First-principles data

## monoclinic Cd$_3$CuSn$_2$O$_8$ [Pm]
SevenNet-l3i5 (machine-learned potential) results
bulk modulus: 116 GPa

## hexagonal TaMoAs$_2$Cl$_2$ [P$\bar{6}$m2]
WC results
density of states within about 0.2 eV of the Fermi level: 0.622 states/eV per atom